ScAl (R-3m), neutral H interstitial, under +4.5% of biaxial strain in the (111) plane, 32-atom cell, Sc-rich by DFT-r2SCAN => energy of formation 0.10 eV
elpasolite dipotassium sodium hexafluoroaluminate, Pb dopant on a Na site, 1 in 4 by DFT-r2SCAN => net spin magnetisation per cell 0.999 μ_B, maximum atom-resolved spin moment 0.271 μ_B
β-silicon nitride(0001) surface, 4.4 Å film by DFT-r2SCAN => IP 6.02 eV
ordered Al<sub>0.5</sub>Ga<sub>0.5</sub>N(100) surface (P-4m2), 7.9 Å film by DFT-PBEsol => surface energy 2.18 J/m^2
ordered Ge<sub>0.5</sub>SiSn<sub>0.5</sub>C (P3m1), P dopant on a C site (site 1 of 4), 1 in 12 by DFT-PBEsol => electronic DOS in a window of about ±0.4 eV centered on the Fermi energy 0.160 states/eV per atom
TiTaSi4 (F222) by PET-OMat-S (machine-learned potential) => volume 14.4 Å³ per atom
Bi<sub>3</sub>SbTe<sub>6</sub> (Pm) by DFT (LDA) (remark: doubtful: the gap is so narrow that the bands may be crossed or inverted) => computed band gap 0.10 eV
Zn<sub>6</sub>S<sub>5</sub>Se (P3m1), P dopant on a S site (site 1 of 5), 6.67% P by DFT-HSE06 (remark: doubtful) => computed widest gap in the density of states around E<sub>F</sub> 2.808 eV, net spin magnetisation per cell 0.000 μ_B, maximum atom-resolved spin moment 0.015 μ_B
ZrTiSi2 (Pmn21) by DFT-r2SCAN => electronic DOS in a window of about ±0.2 eV centered on the Fermi energy 0.276 states/eV per atom
ordered GaSe<sub>0.25</sub>S<sub>0.75</sub> (P3m1), neutral S vacancy (site 2 of 3), under -2.4% of biaxial strain in the (0001) plane, 32-atom cell by DFT (LDA) => computed widest gap in the density of states around E<sub>F</sub> 0.534 eV, computed HOMO-LUMO energy gap ΔE<sub>HL</sub> 0.534 eV
chlorargyrite (silver chloride), (110) face, 11.9 Å film by RPBE => computed band gap 1.22 eV; vs lab value: bulk AgCl (Fm-3m): band gap 3.2 eV (298 K)
MnZn (Pm-3m), neutral Zn antisite on the Mn site, 32-atom cell by DFT-PBEsol => electronic DOS in a window of about ±0.4 eV centered on the Fermi energy 0.603 states/eV per atom, spin polarisation in the vicinity of the Fermi level -33.03 %, net spin magnetisation per cell 41.98 μ_B, maximum atom-resolved spin moment 3.015 μ_B